Q: What does ωB97X-D3(BJ) give for gaseous BCl3(NCMe)⁻ (doublet, anion of: (acetonitrile)trichloroboron)?
A: The zero-point energy is 1.464 eV.

Q: What does ωB97X-D3(BJ) give for gaseous SiH(NEt2)2⁺ (singlet, cation of: bis(diethylamido)hydridosilicon)?
A: The zero-point energy is 7.957 eV.

Task: estimate the ωB97X-D3(BJ) result for gaseous MoCl3(OEt) (name: trichloro(ethoxo)molybdenum).
Answer: zero-point energy 2.034 eV

Task: estimate the ωB97X-D3(BJ) result for gaseous BH3(OH2)⁻ (doublet, in loosely held pieces, anion of: aquatrihydridoboron) (remark: the ion is at best metastable).
Answer: zero-point energy 1.279 eV, lowest harmonic frequency 102 cm-1 and highest harmonic frequency 3868 cm-1

Q: What does ωB97X-D3(BJ) give for gaseous InFI (name: fluoroiodoindium)?
A: The zero-point energy is 0.053 eV.

Task: estimate the ωB97X-D3(BJ) result for gaseous ReOF2⁺ (triplet, cation of: difluorooxorhenium) (remark: a ground state's spin is unsure).
Answer: zero-point energy 0.202 eV

Task: estimate the ωB97X-D3(BJ) result for gaseous ScH2(NH2)⁻ (doublet, anion of: amidodihydridoscandium).
Answer: zero-point energy 0.843 eV, lowest harmonic frequency 118 cm-1 and highest harmonic frequency 3626 cm-1

Q: What does ωB97X-D3(BJ) give for gaseous InHMe2⁺ (doublet, cation of: hydridodimethylindium)?
A: The zero-point energy is 2.060 eV.

Q: What does ωB97X-D3(BJ) give for gaseous AlMe2(vinyl)⁺ (doublet, cation of: dimethyl(vinyl)aluminium)?
A: The zero-point energy is 3.013 eV.

Q: What does ωB97X-D3(BJ) give for gaseous GeO(OH)2 (name: dihydroxooxogermanium)?
A: The zero-point energy is 0.852 eV, the lowest harmonic frequency is 235 cm-1 and the highest harmonic frequency is 3869 cm-1.

Q: What does ωB97X-D3(BJ) give for gaseous Ru(CO)(CNMe) (name: carbonyl(methyl isocyanide)ruthenium) (remark: a ground state's spin is unsure)?
A: The zero-point energy is 1.525 eV.

Task: estimate the ωB97X-D3(BJ) result for gaseous MoCp(CO)2 (name: dicarbonyl(cyclopentadienyl)molybdenum).
Answer: zero-point energy 2.769 eV

Task: estimate the ωB97X-D3(BJ) result for gaseous TaH2Cl3⁻ (doublet, anion of: trichlorodihydridotantalum).
Answer: zero-point energy 0.448 eV, lowest harmonic frequency 75 cm-1 and highest harmonic frequency 1848 cm-1

Q: What does ωB97X-D3(BJ) give for gaseous Pt(MeCp)⁺ (singlet, cation of: (methylcyclopentadienyl)platinum)?
A: The zero-point energy is 3.043 eV.

Task: estimate the ωB97X-D3(BJ) result for gaseous IrH(PF3)4 (name: hydridotetrakis(trifluorophosphine)iridium).
Answer: zero-point energy 1.416 eV

Q: What does ωB97X-D3(BJ) give for gaseous MnCl(CO)⁺ (sextet, cation of: carbonylchloromanganese)?
A: The zero-point energy is 0.230 eV, the lowest harmonic frequency is 40 cm-1 and the highest harmonic frequency is 2370 cm-1.

Q: What does ωB97X-D3(BJ) give for gaseous TiF2(NMe2)2 (name: bis(dimethylamido)difluorotitanium)?
A: The zero-point energy is 4.611 eV.

Task: estimate the ωB97X-D3(BJ) result for gaseous VCl3(NMe2)⁻ (triplet, anion of: trichloro(dimethylamido)vanadium).
Answer: zero-point energy 2.317 eV

Task: estimate the ωB97X-D3(BJ) result for gaseous SbI⁻ (doublet, anion of: antimony monoiodide).
Answer: zero-point energy 0.011 eV and vibrational wavenumber in the harmonic approximation 184 cm-1

Q: What does ωB97X-D3(BJ) give for gaseous TiFCl2 (name: dichlorofluorotitanium)?
A: The zero-point energy is 0.126 eV.

Task: estimate the ωB97X-D3(BJ) result for gaseous MoCl3(PMe3)⁻ (quintet, anion of: trichloro(trimethylphosphine)molybdenum).
Answer: zero-point energy 3.222 eV

Q: What does ωB97X-D3(BJ) give for gaseous ScCl2(NHMe) (name: dichloro(methylamido)scandium)?
A: The zero-point energy is 1.532 eV.

Task: estimate the ωB97X-D3(BJ) result for gaseous ZnEt(OiPr)⁻ (doublet, anion of: ethyl(isopropoxo)zinc) (remark: the ion is at best metastable).
Answer: zero-point energy 4.361 eV

Task: estimate the ωB97X-D3(BJ) result for gaseous RhCp(thf) (name: (cyclopentadienyl)(tetrahydrofuran)rhodium).
Answer: zero-point energy 5.536 eV